Q: What does r²SCAN-D4//PBE0-D3(BJ) give for the gas-phase reaction WO2I2 + SiH4 → WO2HI + SiH3I (remark: not checked against measurements)?
A: The enthalpy of reaction at 298 K is 62.0 kJ mol⁻¹.

Q: What does ωB97M-V//PBE0-D3(BJ) give for the gas-phase reaction Mo(OMe)6 + H2O → Mo(OH)(OMe)5 + MeOH (remark: not checked against measurements)?
A: The enthalpy of reaction at 298 K is 15.0 kJ mol⁻¹, the ΔG (298 K, 1 bar) is 10 kJ mol⁻¹, the ΔG (500 K, 1 bar) is 5 kJ mol⁻¹ and the ΔG (700 K, 1 bar) is 0.0 kJ mol⁻¹.

Q: What does ωB97M(2)//PBE0-D3(BJ) give for the gas-phase reaction TeBr2 + NH3 → TeBr(NH2) + HBr (remark: not checked against measurements)?
A: The enthalpy of reaction at 298 K is 54.3 kJ mol⁻¹.

Task: estimate the PBE0-D3(BJ) result for the gas-phase reaction SiH3CH3 → SiH2CH3 + H (remark: not checked against measurements).
Answer: enthalpy of reaction at 298 K 368.0 kJ mol⁻¹ and entropy change of the reaction at 298 K and 1 bar 127 J/(mol K)

Task: estimate the PBE0-D3(BJ)//ωB97X-D3(BJ) result for the gas-phase oxidative addition Pt(acac)2 + HCl → PtH(acac)2Cl (acac: acetylacetonate) (remark: the same calculation in ωB97M-V missed its lab check on transition metals' reaction enthalpies; a species has a lower, rearranged form).
Answer: ΔH_rxn at 298 K 13.7 kJ mol⁻¹

Q: What does CCSD(T)//ωB97X-D3(BJ) give for the exchange reaction TaF5(g) + AlI3(g) → TaF4I(g) + AlFI2(g) (remark: not checked against measurements)?
A: The ΔH_rxn at 298 K is 13.4 kJ mol⁻¹.

Q: What does PBE0-D3(BJ)//ωB97X-D3(BJ) give for the gas-phase abstraction pathway from PtF6 + H to PtF5 + HF (remark: the same calculation in ωB97M-V missed its lab check on transition metals' reaction enthalpies; strong spin-orbit coupling is left out)?
A: The ΔH_rxn at 298 K is -350.0 kJ mol⁻¹.

Q: What does ωB97M-V//ωB97X-D3(BJ) give for the gas-phase reaction HfCpCl3 + Si(NH2)4 → Hf(NHSi(NH2)3)CpCl2 + HCl (second reactant: a molecular model of an amino group; surface modeled: silicon nitride) (remark: not checked against measurements; the pair has a much lower bound form, so the molecule may stay on the site instead; the new group bends back onto the metal, which a surface may not allow)?
A: The ΔH_rxn at 298 K is 20.5 kJ mol⁻¹, the Gibbs free energy of reaction at 100 °C and 1 bar is 39.0 kJ mol⁻¹, the Gibbs free energy of reaction at 200 °C and 1 bar is 44.4 kJ mol⁻¹, the Gibbs free energy of reaction at 300 °C and 1 bar is 49.8 kJ mol⁻¹ and the Gibbs free energy of reaction at 400 °C and 1 bar is 55.2 kJ mol⁻¹.

Q: What does CCSD(T)//ωB97X-D3(BJ) give for the gas-phase ligand exchange Ni(CH2CHCH2)Cp + AlH(CH3)2 → NiHCp + Al(CH2CHCH2)(CH3)2 (remark: not checked against measurements; a large T1 diagnostic)?
A: The ΔH_rxn at 298 K is 151.3 kJ mol⁻¹.

Task: estimate the PBE0-D3(BJ) result for the gas-phase reaction Ni(EtCp)2 → Ni(EtCp)(CH3) + cyclo[C(CH2)CHCHCHCH] (remark: not checked against measurements).
Answer: enthalpy of reaction at 298 K 259.9 kJ mol⁻¹ and entropy change of the reaction at 298 K and 1 bar 200 J/(mol K)

Task: estimate the r²SCAN-D4//PBE0-D3(BJ) result for the gas-phase reaction Rh(iPr-amd)(CO)2 + H2 → RhH(CO)2 + HiPr-amd (iPr-amd: N,N'-diisopropylacetamidinato) (remark: not checked against measurements).
Answer: enthalpy of reaction at 298 K 147.2 kJ mol⁻¹

Q: What does rev-vdW-DF2//PBE0-D3(BJ) give for the gas-phase reaction Ta(N(CH3)2)5 → Ta(CH3NCH2)(N(CH3)2)3 + HN(CH3)2 (remark: not checked against measurements)?
A: The enthalpy of reaction at 298 K is 97.2 kJ mol⁻¹.

Task: estimate the ωB97M(2)//PBE0-D3(BJ) result for the gas-phase reaction MoCl4(thf)2 + NH3 → MoCl3(NH2)(thf)2 + HCl (thf: tetrahydrofuran) (remark: not checked against measurements).
Answer: enthalpy of reaction at 298 K 26.3 kJ mol⁻¹

Task: estimate the ωB97M-V//PBE0-D3(BJ) result for the gas-phase reaction SiH(NMe2)3 → SiH2(NMe2)2 + MeN=CH2 (remark: not checked against measurements).
Answer: enthalpy of reaction at 298 K 166.4 kJ mol⁻¹, ΔG (298 K, 1 bar) 113 kJ mol⁻¹, ΔG (500 K, 1 bar) 76 kJ mol⁻¹ and ΔG (700 K, 1 bar) 39 kJ mol⁻¹

Task: estimate the ωB97M-V//ωB97X-D3(BJ) result for the gas-phase reaction Ru(chd)(CO)2 + Si(OOH)(OSiH3)3 → RuH(OOSi(OSiH3)3)(chd)(CO)2 (second reactant: a molecular model of a hydroperoxide; surface modeled: silica; chd: 1,3-cyclohexadiene) (remark: not checked against measurements; a species has a lower, rearranged form).
Answer: ΔH_rxn at 298 K -45.5 kJ mol⁻¹, Gibbs free energy of reaction at 100 °C and 1 bar 38.1 kJ mol⁻¹, Gibbs free energy of reaction at 200 °C and 1 bar 61.0 kJ mol⁻¹, Gibbs free energy of reaction at 300 °C and 1 bar 83.9 kJ mol⁻¹ and Gibbs free energy of reaction at 400 °C and 1 bar 106.6 kJ mol⁻¹

Q: What does r²SCAN-D4//PBE0-D3(BJ) give for the gas-phase reaction Hf(vinyl)(OMe)3 → HfH(OMe)3 + C2H2 (remark: not checked against measurements)?
A: The enthalpy of reaction at 298 K is 189.6 kJ mol⁻¹.

Task: estimate the r²SCAN-D4//ωB97X-D3(BJ) result for the gas-phase ligand exchange Nb((CH3)3CN)(N(CH3)2)3 + AlH3 → NbH((CH3)3CN)(N(CH3)2)2 + AlH2(N(CH3)2) (remark: not checked against measurements).
Answer: ΔH_rxn at 298 K -11.3 kJ mol⁻¹

Task: estimate the r²SCAN-D4//ωB97X-D3(BJ) result for the exchange reaction In(CH3)3(g) + SiH2I2(g) → In(CH3)2I(g) + SiH2ICH3(g) (remark: not checked against measurements).
Answer: ΔH_rxn at 298 K -117.6 kJ mol⁻¹

Q: What does CCSD(T)//ωB97X-D3(BJ) give for the gas-phase ligand exchange BCl3 + Al(C2H5)3 → BCl2CH2CH3 + Al(C2H5)2Cl (remark: not checked against measurements)?
A: The ΔH_rxn at 298 K is -127.3 kJ mol⁻¹.

Task: estimate the ωB97M(2)//PBE0-D3(BJ) result for the gas-phase reaction Ba(NEtMe)2 → BaH(NEtMe) + MeN=CHMe (remark: not checked against measurements).
Answer: enthalpy of reaction at 298 K 155.7 kJ mol⁻¹

Task: estimate the PBE0-D3(BJ)//ωB97X-D3(BJ) result for the gas-phase ligand exchange Rh(Me-amd)(CO)2 + AlH3 → RhH(CO)2 + AlH2(Me-amd) (Me-amd: N,N'-dimethylacetamidinate) (remark: not checked against measurements).
Answer: ΔH_rxn at 298 K -66.9 kJ mol⁻¹

Task: estimate the ωB97M-V//ωB97X-D3(BJ) result for the exchange reaction MoO2F2(g) + AlCl3(g) → MoO2ClF(g) + AlCl2F(g) (remark: not checked against measurements).
Answer: ΔH_rxn at 298 K -21.4 kJ mol⁻¹, Gibbs free energy of reaction at 100 °C and 1 bar -26.9 kJ mol⁻¹, Gibbs free energy of reaction at 200 °C and 1 bar -28.4 kJ mol⁻¹, Gibbs free energy of reaction at 300 °C and 1 bar -29.9 kJ mol⁻¹ and Gibbs free energy of reaction at 400 °C and 1 bar -31.4 kJ mol⁻¹

Q: What does ωB97M-V//PBE0-D3(BJ) give for the gas-phase reaction Pt(MeCp)Me3 + HF → PtMe3F + MeCpH (remark: not checked against measurements)?
A: The enthalpy of reaction at 298 K is 131.6 kJ mol⁻¹, the ΔG (298 K, 1 bar) is 116 kJ mol⁻¹, the ΔG (500 K, 1 bar) is 105 kJ mol⁻¹ and the ΔG (700 K, 1 bar) is 95 kJ mol⁻¹.

Task: estimate the r²SCAN-D4//PBE0-D3(BJ) result for the gas-phase reaction SiF(CH3)3 → SiF(CH3)2 + CH3 (remark: not checked against measurements).
Answer: enthalpy of reaction at 298 K 368.7 kJ mol⁻¹